Relaxed structures from a DFT study of Zn on W's site at the 1/2⟨111⟩ 71° mixed dislocation in W (Im-3m)

They can include metastable forms and reference structures, such as a clean host or a free molecule. Learned potentials proposed many of the starting structures, and made any amorphous part.

The defect in the dipole's cell (W608Zn), relaxed in PBEsol with the first 414 atoms held:
609
Lattice="37.532 0 -0.4553 1.2473 31.2353 0.4388 0 0 8.1959" pbc="T T T"
W 36.922 8.81 -0.157
W 33.022 10.916 -0.154
W 36.726 13.341 -0.213
W 25.342 1.913 -0.13
W 33.29 2.059 -0.055
W 29.279 4.149 -0.1
W 21.42 4.219 -0.142
W 37.208 4.397 -0.07
W 25.363 6.362 -0.116
W 33.159 6.452 -0.11
W 17.566 6.561 -0.118
W 29.231 8.595 -0.12
W 21.526 8.669 -0.101
W 25.385 10.83 -0.106
W 17.797 11.057 -0.054
W 21.614 13.177 -0.065
W 37.399 0.061 0.01
W 13.908 8.953 -0.039
W 6.756 9.249 0.12
W 10.371 11.446 0.058
W 6.653 13.708 0.131
W 2.994 11.273 0.212
W 22.564 31.059 0.244
W 3.523 6.744 0.343
W 3.838 2.419 0.469
W 7.911 0.322 0.568
W 7.907 4.784 0.565
W 15.943 0.062 0.672
W 20.04 2.066 0.737
W 11.978 2.424 0.666
W 35.546 11.012 0.735
W 27.98 1.911 0.811
W 24.043 4.155 0.781
W 31.907 4.207 0.823
W 16.131 4.413 0.751
W 27.957 6.356 0.797
W 20.171 6.474 0.792
W 35.771 6.537 0.798
W 12.288 6.76 0.789
W 24.091 8.611 0.802
W 31.803 8.641 0.783
W 16.423 8.842 0.838
W 27.934 10.818 0.79
W 20.313 10.959 0.836
W 35.968 2.169 0.872
W 12.826 11.303 0.92
W 16.62 13.393 0.892
W 16.709 17.959 0.935
W 9.076 9.259 1.008
W 9.16 13.718 0.997
W 12.926 15.843 0.955
W 9.161 18.182 1.005
W 5.337 20.39 1.029
W 12.977 20.359 0.983
W 16.852 22.491 0.982
W 9.16 22.655 1.008
W 13.052 24.835 1.013
W 5.264 24.85 1.003
W 17.036 26.93 1.043
W 9.16 27.111 1.008
W 5.193 29.272 0.968
W 13.122 29.267 1.047
W 5.451 11.428 1.072
W 1.678 13.475 1.123
W 5.385 15.907 1.051
W 1.912 8.925 1.174
W 2.36 4.516 1.311
W 6.277 6.861 1.318
W 2.561 0.18 1.399
W 6.558 2.53 1.437
W 10.575 0.283 1.526
W 14.682 2.297 1.61
W 10.719 4.663 1.593
W 22.698 1.971 1.667
W 30.627 1.967 1.747
W 26.66 4.128 1.707
W 18.784 4.309 1.671
W 34.549 4.293 1.742
W 22.768 6.404 1.702
W 30.556 6.389 1.712
W 14.949 6.658 1.708
W 26.66 8.584 1.707
W 18.968 8.748 1.732
W 34.368 8.715 1.682
W 30.483 10.849 1.685
W 22.843 10.88 1.731
W 11.452 9.096 1.848
W 15.3 11.17 1.795
W 19.111 13.28 1.779
W 15.421 15.735 1.838
W 7.911 11.514 1.931
W 11.654 13.638 1.864
W 7.902 15.95 1.929
W 11.69 18.141 1.892
W 15.507 20.279 1.878
W 7.886 20.421 1.924
W 4.017 22.598 1.932
W 11.729 22.629 1.912
W 15.649 24.765 1.923
W 7.863 24.883 1.917
W 3.912 27.032 1.891
W 11.777 27.084 1.933
W 7.839 29.327 1.903
W 4.376 9.074 2.019
W 4.16 13.613 1.998
W 4.102 18.114 1.963
W 15.78 29.173 1.978
W 19.877 31.177 2.043
W 0.517 11.131 2.072
W 0.861 6.637 2.158
W 35.952 31.177 2.249
W 5.245 0.282 2.342
W 1.129 2.289 2.257
W 5.096 4.655 2.27
W 9.261 2.533 2.429
W 13.256 0.18 2.469
W 17.369 2.176 2.541
W 9.531 6.867 2.54
W 36.726 13.341 2.519
W 25.342 1.913 2.602
W 29.279 4.149 2.632
W 21.42 4.219 2.59
W 13.451 4.529 2.555
W 25.363 6.362 2.616
W 33.159 6.452 2.622
W 17.566 6.561 2.614
W 29.231 8.595 2.612
W 21.526 8.669 2.631
W 36.922 8.81 2.575
W 25.385 10.83 2.626
W 33.022 10.916 2.578
W 37.399 0.061 2.742
W 33.29 2.059 2.677
W 37.208 4.397 2.662
W 13.908 8.953 2.693
W 17.797 11.057 2.678
W 21.614 13.177 2.667
W 14.137 13.515 2.74
W 17.91 15.619 2.723
W 10.371 11.446 2.79
W 10.42 15.925 2.807
W 14.206 18.062 2.78
W 6.628 18.173 2.849
W 18.023 20.182 2.768
W 10.435 20.409 2.82
W 6.588 22.644 2.835
W 14.294 22.57 2.815
W 18.254 24.677 2.832
W 2.66 24.786 2.824
W 10.456 24.877 2.831
W 6.541 27.09 2.815
W 2.529 29.18 2.769
W 10.478 29.326 2.844
W 6.756 9.249 2.852
W 2.994 11.273 2.944
W 6.653 13.708 2.863
W 2.88 15.809 2.904
W 2.798 20.323 2.869
W 14.401 27.02 2.856
W 18.451 29.062 2.905
W 22.564 31.059 2.976
W 3.523 6.744 3.075
W 3.838 2.419 3.201
W 7.911 0.322 3.3
W 7.907 4.784 3.297
W 15.943 0.062 3.404
W 11.978 2.424 3.398
W 27.98 1.911 3.543
W 20.04 2.066 3.469
W 24.043 4.155 3.513
W 16.131 4.413 3.483
W 27.957 6.356 3.529
W 20.171 6.474 3.524
W 35.771 6.537 3.53
W 12.288 6.76 3.521
W 24.091 8.611 3.534
W 31.803 8.641 3.515
W 27.934 10.818 3.522
W 35.546 11.012 3.467
W 35.968 2.169 3.604
W 31.907 4.207 3.555
W 16.423 8.842 3.57
W 20.313 10.959 3.568
W 16.62 13.393 3.624
W 9.076 9.259 3.741
W 12.826 11.303 3.652
W 9.16 13.718 3.729
W 12.926 15.843 3.687
W 16.709 17.959 3.667
W 9.161 18.182 3.737
W 12.977 20.359 3.715
W 16.852 22.491 3.714
W 9.16 22.655 3.74
W 13.052 24.835 3.745
W 5.264 24.85 3.735
W 9.16 27.111 3.74
W 5.193 29.272 3.7
W 5.451 11.428 3.804
W 5.385 15.907 3.783
W 5.337 20.39 3.761
W 17.036 26.93 3.775
W 13.122 29.267 3.779
W 1.912 8.925 3.906
W 1.678 13.475 3.855
W 2.36 4.516 4.043
W 6.277 6.861 4.05
W 2.561 0.18 4.131
W 6.558 2.53 4.169
W 10.576 0.283 4.258
W 14.682 2.297 4.342
W 10.719 4.663 4.325
W 22.698 1.971 4.399
W 26.66 4.128 4.439
W 18.784 4.309 4.403
W 22.768 6.404 4.434
W 30.556 6.389 4.444
W 14.949 6.658 4.44
W 26.66 8.584 4.439
W 34.368 8.715 4.414
W 30.483 10.849 4.417
W 30.627 1.967 4.479
W 34.549 4.293 4.474
W 18.968 8.748 4.464
W 22.843 10.88 4.463
W 15.3 11.17 4.526
W 19.111 13.28 4.511
W 11.452 9.096 4.58
W 11.655 13.638 4.596
W 15.421 15.735 4.57
W 11.69 18.141 4.624
W 15.507 20.279 4.61
W 11.729 22.629 4.644
W 7.863 24.883 4.649
W 3.912 27.032 4.623
W 7.839 29.327 4.635
W 7.911 11.514 4.663
W 4.16 13.613 4.73
W 7.902 15.95 4.661
W 4.102 18.114 4.695
W 7.886 20.421 4.656
W 4.017 22.598 4.664
W 15.649 24.765 4.655
W 11.777 27.084 4.665
W 15.78 29.173 4.71
W 4.376 9.074 4.751
W 0.517 11.131 4.804
W 19.877 31.177 4.775
W 0.861 6.637 4.89
W 1.129 2.289 4.989
W 5.096 4.655 5.002
W 35.952 31.177 4.981
W 5.245 0.282 5.074
W 13.256 0.18 5.201
W 9.261 2.533 5.161
W 25.342 1.913 5.334
W 17.369 2.176 5.273
W 21.42 4.219 5.322
W 13.451 4.529 5.287
W 25.363 6.362 5.348
W 17.566 6.561 5.346
W 9.53 6.866 5.272
W 29.231 8.595 5.344
W 36.922 8.81 5.307
W 33.022 10.916 5.31
W 36.726 13.341 5.251
W 33.29 2.059 5.409
W 29.279 4.149 5.364
W 37.207 4.397 5.394
W 33.159 6.452 5.354
W 21.526 8.669 5.363
W 13.908 8.953 5.425
W 25.385 10.83 5.358
W 17.797 11.057 5.41
W 21.614 13.177 5.399
W 37.399 0.061 5.474
W 10.371 11.446 5.522
W 14.137 13.515 5.472
W 17.91 15.619 5.455
W 10.42 15.925 5.539
W 14.206 18.062 5.511
W 18.023 20.182 5.5
W 14.294 22.57 5.547
W 6.541 27.09 5.547
W 2.529 29.18 5.501
W 6.756 9.249 5.584
W 6.653 13.708 5.595
W 2.88 15.809 5.636
W 6.628 18.173 5.581
W 2.798 20.323 5.601
W 10.435 20.409 5.552
W 6.588 22.644 5.567
W 18.254 24.677 5.564
W 2.66 24.786 5.556
W 10.456 24.877 5.563
W 14.401 27.02 5.588
W 18.451 29.062 5.637
W 10.478 29.326 5.576
W 2.994 11.273 5.676
W 22.564 31.059 5.708
W 3.523 6.744 5.807
W 3.838 2.419 5.933
W 7.911 0.322 6.032
W 7.907 4.784 6.029
W 15.943 0.062 6.136
W 11.978 2.424 6.13
W 20.04 2.066 6.201
W 24.043 4.155 6.245
W 16.131 4.413 6.215
W 31.803 8.641 6.246
W 35.546 11.012 6.199
W 27.98 1.911 6.275
W 35.968 2.169 6.336
W 31.907 4.207 6.287
W 27.957 6.356 6.261
W 20.171 6.474 6.256
W 35.771 6.537 6.262
W 12.288 6.76 6.253
W 24.091 8.611 6.266
W 16.423 8.842 6.302
W 27.934 10.818 6.254
W 20.313 10.959 6.3
W 12.826 11.303 6.384
W 16.62 13.393 6.356
W 12.926 15.843 6.419
W 16.709 17.959 6.399
W 12.977 20.359 6.447
W 16.852 22.491 6.446
W 5.193 29.272 6.432
W 9.076 9.26 6.472
W 5.451 11.428 6.536
W 9.16 13.718 6.46
W 5.385 15.907 6.515
W 9.161 18.182 6.469
W 5.337 20.39 6.493
W 9.16 22.655 6.472
W 13.052 24.835 6.477
W 5.264 24.85 6.467
W 17.036 26.93 6.507
W 9.16 27.111 6.472
W 13.122 29.267 6.511
W 1.912 8.925 6.638
W 1.678 13.475 6.587
W 2.36 4.516 6.775
W 6.277 6.861 6.782
W 2.561 0.18 6.863
W 6.558 2.53 6.901
W 10.575 0.283 6.99
W 22.698 1.971 7.132
W 14.682 2.297 7.074
W 18.784 4.309 7.135
W 10.719 4.663 7.057
W 34.368 8.715 7.146
W 30.483 10.849 7.149
W 30.627 1.967 7.211
W 26.66 4.128 7.171
W 34.549 4.293 7.206
W 22.768 6.404 7.166
W 30.556 6.389 7.176
W 14.949 6.658 7.172
W 26.66 8.584 7.171
W 18.968 8.748 7.196
W 22.843 10.88 7.195
W 19.111 13.28 7.243
W 11.452 9.096 7.312
W 15.3 11.17 7.259
W 11.654 13.638 7.328
W 15.421 15.735 7.302
W 15.507 20.279 7.342
W 7.911 11.514 7.395
W 7.902 15.95 7.393
W 4.102 18.114 7.427
W 11.69 18.141 7.356
W 7.886 20.421 7.388
W 4.017 22.598 7.396
W 11.729 22.629 7.376
W 15.649 24.765 7.387
W 7.863 24.883 7.381
W 3.912 27.032 7.355
W 11.777 27.084 7.397
W 15.78 29.173 7.442
W 7.839 29.327 7.367
W 4.376 9.074 7.483
W 0.517 11.131 7.536
W 4.16 13.613 7.462
W 19.877 31.177 7.507
W 0.861 6.637 7.622
W 1.129 2.289 7.721
W 5.096 4.655 7.734
W 35.952 31.177 7.713
W 5.245 0.282 7.806
W 13.256 0.18 7.933
W 9.261 2.532 7.893
W 17.369 2.176 8.005
W 13.451 4.529 8.019
W 9.531 6.866 8.004
W 14.137 13.515 8.204
W 17.91 15.619 8.187
W 14.206 18.062 8.244
W 18.023 20.182 8.232
W 2.529 29.18 8.234
W 10.42 15.925 8.271
W 6.628 18.173 8.313
W 2.798 20.323 8.333
W 10.435 20.409 8.284
W 6.588 22.644 8.299
W 14.294 22.57 8.279
W 18.254 24.677 8.296
W 2.66 24.786 8.288
W 10.456 24.877 8.295
W 14.401 27.02 8.32
W 6.541 27.09 8.279
W 10.478 29.326 8.308
W 2.88 15.809 8.368
W 18.451 29.062 8.369
W 29.191 13.067 -0.134
W 26.247 24.384 0.165
W 22.366 26.712 0.158
W 26.557 28.706 0.279
W 30.695 26.556 0.434
W 30.572 30.954 0.37
W 34.684 28.944 0.455
W 35.301 20.108 0.646
W 34.947 24.599 0.557
W 35.433 15.553 0.69
W 31.663 17.622 0.724
W 31.438 22.161 0.715
W 24.13 13.1 0.822
W 31.717 13.125 0.751
W 27.918 15.291 0.786
W 24.174 17.613 0.849
W 27.918 19.725 0.782
W 20.402 15.506 0.876
W 20.527 20.072 0.92
W 24.395 22.155 0.87
W 1.45 22.524 1.033
W 20.872 24.58 1.005
W 1.268 26.944 0.973
W 1.591 18.018 1.08
W 25.09 26.583 1.119
W 21.136 28.943 1.103
W 25.244 30.958 1.187
W 29.256 28.702 1.271
W 33.256 31.056 1.314
W 29.482 24.315 1.355
W 33.441 26.711 1.399
W 37.38 29.068 1.386
W 37.806 20.227 1.526
W 33.899 22.311 1.544
W 37.576 24.701 1.462
W 34.229 13.221 1.636
W 37.921 15.685 1.569
W 34.143 17.762 1.595
W 30.367 19.82 1.629
W 26.658 13.058 1.71
W 30.436 15.331 1.666
W 26.666 17.528 1.718
W 26.797 21.994 1.669
W 22.896 15.401 1.759
W 19.203 17.848 1.821
W 23.008 19.945 1.795
W 19.402 22.397 1.876
W 23.529 24.48 1.923
W 19.688 26.826 1.962
W 23.841 28.817 2.048
W 27.902 26.451 2.134
W 27.908 30.915 2.142
W 31.972 28.811 2.24
W 36.136 26.838 2.329
W 36.427 22.428 2.42
W 32.278 24.486 2.37
W 32.94 15.428 2.543
W 36.626 17.897 2.475
W 32.828 19.959 2.509
W 29.191 13.067 2.598
W 25.401 15.318 2.641
W 29.17 17.529 2.587
W 29.09 21.978 2.608
W 21.69 17.73 2.706
W 25.463 19.806 2.653
W 21.922 22.288 2.755
W 26.291 24.373 2.894
W 22.367 26.711 2.89
W 26.558 28.706 3.012
W 30.572 30.954 3.102
W 30.7 26.565 3.159
W 34.683 28.944 3.187
W 34.948 24.598 3.289
W 35.434 15.553 3.421
W 35.303 20.108 3.376
W 31.717 13.124 3.483
W 27.918 15.291 3.517
W 31.658 17.631 3.45
W 27.918 19.729 3.517
W 31.447 22.151 3.451
W 24.131 13.101 3.554
W 20.401 15.507 3.608
W 24.174 17.609 3.582
W 24.398 22.153 3.594
W 20.526 20.072 3.651
W 20.873 24.581 3.737
W 1.268 26.944 3.704
W 1.591 18.018 3.812
W 1.448 22.524 3.765
W 25.102 26.574 3.848
W 21.137 28.943 3.835
W 25.245 30.958 3.919
W 29.258 28.705 4.003
W 33.255 31.055 4.047
W 29.51 24.38 4.095
W 33.444 26.713 4.133
W 37.379 29.068 4.119
W 37.576 24.702 4.195
W 37.921 15.685 4.302
W 34.14 17.76 4.328
W 37.805 20.226 4.258
W 33.898 22.31 4.282
W 26.659 13.058 4.442
W 34.229 13.22 4.368
W 30.438 15.332 4.398
W 30.375 19.807 4.38
W 26.773 21.977 4.425
W 22.895 15.4 4.492
W 26.667 17.533 4.453
W 23.007 19.947 4.528
W 19.204 17.848 4.554
W 19.404 22.396 4.609
W 23.535 24.478 4.654
W 19.689 26.826 4.694
W 23.841 28.817 4.778
W 27.907 26.459 4.87
W 27.909 30.916 4.875
W 31.971 28.808 4.973
W 32.28 24.486 5.101
W 36.136 26.838 5.061
W 36.626 17.897 5.206
W 32.83 19.96 5.239
W 36.427 22.428 5.151
W 29.191 13.068 5.329
W 32.941 15.428 5.274
W 29.165 17.531 5.317
W 25.402 15.32 5.372
W 21.689 17.73 5.437
W 25.463 19.807 5.39
W 29.073 22 5.37
W 21.927 22.29 5.485
W 26.312 24.374 5.629
W 22.369 26.711 5.621
W 26.557 28.708 5.743
W 30.573 30.954 5.834
W 30.708 26.567 5.904
W 34.683 28.945 5.919
W 34.945 24.599 6.022
W 35.302 20.107 6.11
W 31.718 13.123 6.216
W 27.919 15.291 6.25
W 35.433 15.553 6.154
W 31.66 17.624 6.186
W 31.428 22.145 6.194
W 24.13 13.101 6.287
W 20.401 15.507 6.34
W 24.172 17.61 6.314
W 27.927 19.741 6.262
W 24.403 22.156 6.338
W 20.526 20.073 6.383
W 1.267 26.945 6.437
W 1.591 18.018 6.544
W 1.45 22.524 6.498
W 20.872 24.581 6.469
W 25.097 26.58 6.576
W 21.137 28.943 6.567
W 29.257 28.701 6.735
W 25.244 30.957 6.651
W 29.458 24.345 6.819
W 33.255 31.054 6.779
W 37.577 24.701 6.926
W 33.442 26.71 6.867
W 37.38 29.068 6.85
W 37.921 15.685 7.034
W 37.805 20.227 6.99
W 33.904 22.31 7.009
W 34.23 13.22 7.1
W 30.436 15.332 7.128
W 34.141 17.763 7.06
W 30.378 19.804 7.109
W 26.658 13.059 7.174
W 22.896 15.401 7.223
W 26.663 17.527 7.181
W 26.79 22.013 7.162
W 19.204 17.848 7.286
W 23.008 19.947 7.259
W 19.403 22.396 7.341
W 23.528 24.481 7.383
W 19.689 26.826 7.426
W 23.84 28.817 7.511
W 27.894 26.452 7.605
W 27.909 30.916 7.606
W 31.972 28.811 7.706
W 32.267 24.478 7.835
W 36.135 26.838 7.793
W 36.627 17.898 7.938
W 36.425 22.428 7.884
W 32.94 15.429 8.006
W 29.169 17.527 8.049
W 32.827 19.962 7.974
W 25.402 15.32 8.106
W 25.466 19.812 8.115
Zn 29.085 21.988 8.11
W 21.689 17.73 8.17
W 21.926 22.29 8.218
